α-quartz SiO2(0001) with 9.7 geminal silanols per nm², etch step (*O)2Si(OH)2 + HF(g) + H2O(g) → (*O)2SiF(OH) + H2O(g) + H2O(g) (HF replacing OH, with H2O as the proton's relay), 1.44 nm² cell by rev-vdW-DF2//r²SCAN+rVV10 (remark: r2SCAN+rVV10 missed its lab check on barriers) => energy barrier from the adsorbed state 0.80 eV, energy of the TS referenced to the separated reactants -0.21 eV, E_TS − E_products(ads) 0.92 eV, overall activation energy with desorption included, taken as the largest climb from any state to a later one 1.06 eV
clean Si(001)-2×1 with rebonded SB steps, reaction Si3H8(g) → SiH(SiH3)2* + H* (dissociative adsorption) at two neighbouring rebonded atoms at a step's foot (bare Si and bare Si), 4.73 nm² cell by RPBE//r²SCAN+rVV10 (remark: r2SCAN+rVV10 missed its lab check on barriers; other bonds change too; the steps were kept buckled, though a level form with spins is lower in some methods) => energy barrier measured from the adsorbed state 0.00 eV, apparent barrier referenced to separated reactants 0.11 eV, maximum uphill energy along the reaction pathway, from any state to any later one 0.11 eV